First-principles data

| Crystal | Space group | Functional | Inverse screening length [Å⁻¹] |
|---|---|---|---|
| Cs2SeCl6 | Fm-3m, cubic | a fit to the RPA's screening (on r2SCAN's bands) | 1.24 |
| CaLu2O4 | Fd-3m, cubic | a fit to the RPA's screening (on r2SCAN's bands) | 1.40 |
| KCaCl3 | R3c, rhombohedral | a fit to the RPA's screening (on r2SCAN's bands) | 1.27 |
| α-LiMgP | - | a fit to the RPA's screening (on r2SCAN's bands) | 1.15 |
| KLiCd3S4 | R3m, rhombohedral | a fit to the RPA's screening (on r2SCAN's bands) | 1.23 |
| S2O7I3Cl3 | P1, triclinic | a fit to the RPA's screening (on r2SCAN's bands) | 1.20 |
| CsAgCl2 | P4/mbm | a fit to the RPA's screening (on r2SCAN's bands) | 1.24 |
| KBe2H5 | C2, monoclinic | a fit to the RPA's screening (on r2SCAN's bands) | 1.22 |
| LuSeBr | Pmmn, orthorhombic | a fit to the RPA's screening (on r2SCAN's bands) | 1.23 |